Calculations on full-Heusler Pd2MnSn with r²SCAN yield a nearest neighbours (Pd–Mn) of 2.77 Å and a nearest neighbours (Pd–Sn) of 2.77 Å.
With DD-RSH-CAM, we obtain for the point defect Ta_In in Ga1 In1 O4 Zn1 (R3m, No. 160) (remark: further charges may be stable) a transition level above valence band (+2/+1) of 4.36 eV, a transition level below conduction band (+2/+1) of 0.11 eV, a transition level above valence band (+1/0) of 4.44 eV and a transition level below conduction band (+1/0) of 0.03 eV.
Calculations on a self-trapped electron in Y3IrO6 (R-3) with r²SCAN yield a trapping energy of 1.14 eV, a level below conduction band of 2.34 eV and a distortion energy of 1.20 eV.
With r²SCAN, we obtain for a configurationally random alloy of BaxCa1−xO (x = 0.108) (Fm-3m, No. 225) a volume of 14.6 Å³ per atom.
With r²SCAN, we obtain for the (010) surface of Ag1 Ca1 (Cmcm, No. 63) (terminated by Ca over Ag) a work function of 2.65 eV.
Calculations on a configurationally random alloy of SrGa3AlO7 (C2/c, No. 15) with r²SCAN yield an energy of formation of -2.55 eV per atom.
With r²SCAN, we obtain for the (010) surface of Mn1 Ru6 Si5 (Cmmm, No. 65) (terminated by Ru2Si2 over MnRu2Si) a moment within spheres of topmost atoms (Mn) of 3.17 μB.
Calculations on the point defect F_O in rutile TiO2 (P4_2/mnm, No. 136) with HSE06 (remark: further charges may be stable) yield a zero phonon line (hole capture at charge 0) of 3.13 eV, a relaxation energy (hole capture at charge 0) of 0.97 eV, a mean phonon energy (hole capture at charge 0) of 80 meV, a lower bound on the Huang Rhys factor (hole capture at charge 0) of 12.2, a classical barrier to nonradiative capture (hole capture at charge 0) of 1.20 eV and an emission peak if radiative (hole capture at charge 0) of 2.16 eV.
With r2SCAN+rVV10 with HSE06 band edges, we obtain for Au vacancy in K3Au3Sb2 (R-3m) (in the growth that favours it most) a formation energy with Fermi level in mid gap of 0.90 eV.
Calculations on the point defect Mg_Ga in stannite-type CuZn2GaS4 with r2SCAN with HSE06 band edges yield a transition level above valence band (0/-1) of 0.11 eV and a transition level below conduction band (0/-1) of 2.52 eV.
With r2SCAN+rVV10 with HSE06 band edges, we obtain for the point defect V_In in Ag1 In2 P1 Se2 (I-4m2, No. 119) (in the growth that favours it most) (remark: further charges may be stable) a formation energy with Fermi level at valence band top (charge +1) of 2.71 eV, a formation energy with Fermi level at valence band top (charge -1) of 3.50 eV, a formation energy with Fermi level at valence band top (charge -2) of 4.13 eV and a formation energy with Fermi level at valence band top (charge -3) of 5.11 eV.
With r2SCAN with HSE06 band edges, we obtain for the point defect Cl_O in La2 O5 Si1 (C2/c, No. 15) (site 8f at 0.02 0.09 0.89, in the growth that favours it most) (remark: further charges may be stable) a formation energy with Fermi level in mid gap of 0.06 eV.
With HSE06, we obtain for a nearest-neighbor Al_Hf–Ba_Hf pair in baddeleyite-type HfO2 (remark: the host may rearrange around Al_Hf–Ba_Hf(-1); the host may rearrange around Ba_Hf(0)) a binding energy (positive if they attract) (Al_Hf(-1) + Ba_Hf(0) → Al_Hf–Ba_Hf(-1)) of 2.05 eV.
With r2SCAN with HSE06 band edges, we obtain for the point defect Pm_In in Ba2 In1 O6 Ta1 (Fm-3m, No. 225) (in the growth that favours it most) (remark: further charges may be stable) a formation energy with Fermi level at valence band top (charge 0) of 0.43 eV and a formation energy with Fermi level at valence band top (charge -4) of 24.23 eV.
With r2SCAN with HSE06 band edges, we obtain for the point defect Be_B in B2 Bi1 Lu1 O6 (R-3, No. 148) (in the growth that favours it most) a formation energy with Fermi level in mid gap of 0.07 eV.
With HSE06, we obtain for the (010) surface of B9 Cs1 H14 (P-1, No. 2) (terminated by H over BH2, from the bulk band edges) an electron affinity of 1.52 eV.